DFT (PBEsol) gives a gallium atom occupying a cobalt lattice site (Ga<sub>Co</sub>) in trigonal CoAl<sub>11</sub> [P-3m1, no. 164] (1/4 substitution) (remark: doubtful) a net spin magnetisation per cell of 0.746 Bohr magnetons.
TASK gives a titanium atom occupying a tellurium lattice site (Ti<sub>Te</sub>) (4-fold site) in tetragonal digallium pentatelluride (Ga<sub>2</sub>Te<sub>5</sub>) [I4/m, no. 87] (1/40 substitution) a net spin magnetisation per cell of 2 Bohr magnetons and a highest spin moment of any atom of 1.488 Bohr magnetons.
rVV10 gives a tantalum atom occupying a zirconium lattice site (Ta<sub>Zr</sub>) in triclinic ZrBr<sub>2</sub>I<sub>2</sub> [P-1, no. 2] (1/6 substitution) a net spin magnetisation per cell of 1 Bohr magnetons and a highest spin moment of any atom of 0.582 Bohr magnetons.
DFT (PBEsol) gives a silver atom occupying an indium lattice site (Ag<sub>In</sub>) in rhombohedral IGZO (InGaZnO<sub>4</sub>) [R3m, no. 160] (1/4 substitution) a net spin magnetisation per cell of 2 Bohr magnetons and a highest spin moment of any atom of 0.712 Bohr magnetons.
r2SCAN meta-GGA gives a magnesium atom occupying a germanium lattice site (Mg<sub>Ge</sub>) in half-Heusler TiPtGe [F-43m, no. 216] (1/8 substitution) a net spin magnetisation per cell of 2 Bohr magnetons and a highest spin moment of any atom of 0.629 Bohr magnetons.
DFT (PBEsol) gives the neutral strontium vacancy (V<sub>Sr</sub>) in tetragonal SrMnSn [P4/nmm, no. 129] (simulation box of 24 atoms) (remark: doubtful) a net spin magnetisation per cell of 0.000 Bohr magnetons.
r2SCAN meta-GGA gives an indium atom occupying a lead lattice site (In<sub>Pb</sub>) (site 2 of 2) in rhombohedral LiTlPb<sub>2</sub>O<sub>6</sub> [R3, no. 146] (1/8 substitution) a net spin magnetisation per cell of 1 Bohr magnetons and a highest spin moment of any atom of 0.166 Bohr magnetons.
DFT-LDA gives a germanium atom occupying a gallium lattice site (Ge<sub>Ga</sub>) in tetragonal Ga<sub>2</sub>SSe<sub>2</sub> [I4<sub>1</sub>md, no. 109] (1/12 substitution) (remark: doubtful) a net spin magnetisation per cell of 0.333 Bohr magnetons and a highest spin moment of any atom of 0.078 Bohr magnetons.
B3LYP predicts that a bromine atom occupying an oxygen lattice site (Br<sub>O</sub>) in antiperovskite Ba<sub>3</sub>SnO [Pm-3m, no. 221] (1/8 substitution) has a net spin magnetisation per cell of 3 Bohr magnetons and a highest spin moment of any atom of 0.029 Bohr magnetons.
r2SCAN meta-GGA predicts that a tin-on-bismuth substitution (Sn_Bi) (site 2 of 2) in Bi2ScLaO6 [#146] (on 1 of 6 sublattice sites) has a net spin magnetisation per cell of 1 Bohr magnetons and a highest spin moment of any atom of 0.175 Bohr magnetons.
mTASK gives the neutral zirconium vacancy (V<sub>Zr</sub>) in tetragonal HZO (HfZrO<sub>4</sub>) [I4<sub>1</sub>md, no. 109] (simulation box of 48 atoms) a net spin magnetisation per cell of 4.007 Bohr magnetons and a highest spin moment of any atom of 0.760 Bohr magnetons.
TASK predicts that an iridium atom occupying a germanium lattice site (Ir<sub>Ge</sub>) in tetragonal germanium(IV) sulfide (GeS<sub>2</sub>) [I-42d, no. 122] (x_Ir = 10%) has a net spin magnetisation per cell of 1 Bohr magnetons and a highest spin moment of any atom of 0.513 Bohr magnetons.